First-principles data

DFT-LDA predicts that a (100) slab of YTiGe (P4/nmm, #129) (thickness t = 8.0 Å) (remark: doubtful: it includes the strain energy of another functional's geometry) has a surface energy γ of 1.83 J m-2. LDA (VWN) predicts that the (110) surface of Cu (Fm-3m) (11.3 Å film) (remark: doubtful: it includes the strain energy of another functional's geometry) has a surface energy γ of 2.09 J m-2. Measurements on Cu (fcc, Fm-3m) find a mean surface energy of 1.75 J/m². GGA-PBE predicts that a (112̄0) slab of ferroelectric lithium tantalate (R3c, #161) (thickness t = 5.2 Å) has a surface energy γ of 0.92 J m-2. GGA-PBE gives a (110) slab of PtPdNi₂ (Pmmm, #47) (thickness t = 4.3 Å) a surface energy γ of 1.61 J m-2. SevenNet-l3i5 (machine-learned potential) predicts that a (112̄0) slab of ordered Ga₀.₆Al₀.₄P (R3m, #160) (thickness t = 3.9 Å) has a surface energy γ of 0.65 J m-2. EAM (force field) predicts that a (112̄0) slab of CoPtNi (P3m1, #156) (thickness t = 4.0 Å) has a surface energy γ of 2.56 J m-2. r²SCAN predicts that the (100) surface of PdP2 (C2/c) (11.8 Å film) has a surface energy γ of 1.13 J m-2. GGA-PBE predicts that a (010) slab of ordered Hf₀.₅Ti₁.₅N (Amm2, #38) (thickness t = 3.5 Å) (remark: doubtful: it includes the strain energy of another functional's geometry) has a surface energy γ of 2.17 J m-2.